{"compound": "amorphous In-Ga-Zn oxide (In:Ga:Zn = 2:3:1)", "system": "O atom (bonded to 1 In and 3 Ga; to 1 In and 2 Ga without the defect; 2.55 Å from the defect) at an O vacancy with one H 5.5 Å away (charge +1; as H on metal; the missing O was bonded to 1 In and 2 Ga; the metals nearest to the vacant site are Ga at 1.8 Å, Ga at 2.1 Å, In at 2.3 Å, Ga at 2.8 Å and Ga at 3.3 Å)", "method": "r2SCAN", "remark": "such values missed their lab check; a learned potential made the glass", "¹⁷O quadrupolar coupling constant C_Q [MHz]": -2.26, "electric-field-gradient (EFG) asymmetry η": 0.75}
{"compound": "amorphous indium zinc oxide with an atomic In:Zn ratio of 1:2", "system": "O atom (bonded to 1 In and 3 Zn; 3.64 Å from the defect) at an O vacancy (charge 0; the missing O was bonded to 4 Zn; nearest metals Zn at 1.4 Å, Zn at 1.6 Å, Zn at 1.7 Å, Zn at 2.3 Å and Zn at 3.1 Å)", "method": "LAK on r²SCAN geometries", "remark": "such values missed their lab check; a learned potential made the glass", "¹⁷O quadrupolar coupling constant C_Q [MHz]": -1.45}
{"compound": "amorphous In-Ga-Zn oxide (In:Ga:Zn = 3:1:1)", "system": "O atom (neighbours Ga at 1.82 Å (which has 4 O), Zn at 2.04 Å (4 O), In at 2.20 Å (6 O), In at 2.64 Å (5 O); 2.39 Å from the defect) at interstitial H (charge -1; as H on metal; nearest metals Zn at 1.9 Å, In at 1.9 Å, In at 2.1 Å, In at 3.1 Å and In at 3.2 Å)", "method": "r2SCAN", "remark": "such values missed their lab check; a learned potential made the glass; usually not the lowest form at this charge; includes a lasting rearrangement of the glass; the sign means little, as η is near 1", "¹⁷O quadrupolar coupling constant C_Q [MHz]": 1.88, "electric-field-gradient (EFG) asymmetry η": 0.94}
{"compound": "amorphous gallium zinc oxide with an atomic Ga:Zn ratio of 1:1", "system": "O atom (neighbours Ga at 1.86 Å (which has 4 O), Ga at 1.98 Å (5 O), Zn at 2.01 Å (4 O), Zn at 2.18 Å (5 O); 3.94 Å from the defect) at interstitial H (charge -1; as H on metal; nearest metals Zn at 1.6 Å, Zn at 1.7 Å, Ga at 3.2 Å, Ga at 3.2 Å and Ga at 3.5 Å)", "method": "LAK on r²SCAN geometries", "remark": "such values missed their lab check; a learned potential made the glass; usually not the lowest form at this charge; includes a lasting rearrangement of the glass; the sign means little, as η is near 1", "¹⁷O quadrupolar coupling constant C_Q [MHz]": 2.85, "electric-field-gradient (EFG) asymmetry η": 0.93}